Simulation summary

In2PSb (P-4m2), +2.4% shear strain between [100] and [001]; PBEsol; lowest optical phonon at the zone centre (negative if imaginary) 43.92 cm⁻¹
4H-silver (P6_3/mmc), started as P63/mmc; PBEsol; bulk modulus 118 GPa [lab value: Ag (fcc, Fm-3m): bulk modulus 100 GPa (commercial purity)]